{"compound": "clean monoclinic HfO2(-111) surface", "system": "O atom (bonded to O and 2 Hf of the surface) of adsorbed atomic O, adsorbed at an areal density of 0.76/nm²", "method": "HSE06 ΔSCF on r²SCAN+rVV10 geometries", "remark": "not checked against measurements; less sure, as electrons probably drifted into a level that the hole pulls down", "O 1s binding energy shift relative to O bonded to 2 H in gas-phase H2O [eV]": -1.94}